Calculated properties

compound	system	theory	remark	result
low-density amorphous InGaZnO4 (5.53 g/cm³)	O atom (bonded to 2 In and 2 Zn; 2.64 Å from the defect) at an O vacancy (charge +2; the missing O was bonded to 3 In and 1 Ga; nearest metals Ga at 2.1 Å, In at 2.4 Å, In at 2.4 Å, In at 2.6 Å and In at 3.1 Å)	LAK on r2SCAN geometries	such values missed their lab check; a learned potential made the glass; the sign means little, as η is near 1	quadrupole coupling C_Q of ¹⁷O 1.86 MHz
gaseous P(SH)3	name: tris(sulfanyl)phosphine	ωB97X-D3(BJ)	-	Hirshfeld charge on the P atom 0.09 e; Hirshfeld charge on each sulfanyl ligand -0.03 e